Computed values

We ran r2SCAN on crystalline germanium (Fd-3m) with 3.4×10²⁰ cm⁻³ of magnesium impurities occupying 0.781% of the lattice sites (neutral dopants on a regular lattice, r2SCAN cell of the dopant-free crystal, SOC off, L valley used for the CBM) (remark: not checked against measurements; the band is ill-defined at some k-points) and found that its spectral weight kept by the unfolded band (at the Fermi surface) is 53 %, its share of the band on Mg (at the Fermi surface) is 2.1 % and its share of the band on the replaced atom before doping (at the Fermi surface) is 0.8 %.
We ran r2SCAN on the recoil ejection of Cl from the surface of initially bare TiN(111), ending in Ti, then modified (N replaced by 3 Cl: 1.1 per nm²) (outermost Cl atom with 3 Cl-Ti bonds to the surface, recoil along the outward surface normal, 0.93 nm² cell, 0 K) and found that its mean length of its Cl-Ti bonds to the surface (before the kick) is 2.51 Å, its Bader charge of the kicked Cl (before the kick) is -0.73 e and its mean Bader charge of the Ti bonded to it (before the kick) is 1.21 e.
When the reaction Si2H6* → SiH3SiH2* + H* on Co/Si-terminated CoSi(100) precovered with 8.5 Cl per nm² (1.17 nm² cell) is calculated with optB88-vdW//rev-vdW-DF2 (remark: the same calculation in rev-vdW-DF2 missed its lab check on clean surfaces' barriers; the layer rearranges into a higher form than its reference, and a lower one may exist), the energy of the transition state relative to the gas-phase reactant is 1.22 eV.
When the recoil ejection of HfCl from the surface of rearranged form of bare monoclinic HfO2(001), then modified (added HCl: 5.7 per nm²) (kick away from the surface along its normal, on HfCl as a whole, 5 Hf-O and 1 Hf-Cl anchoring bonds, Hf 2.21 Å below the topmost atom, 1.06 nm² cell, 0 K) is calculated with r2SCAN (remark: not checked against measurements), the frozen-atom removal energy (to take neutral HfCl far away with every atom frozen) is 20.43 eV.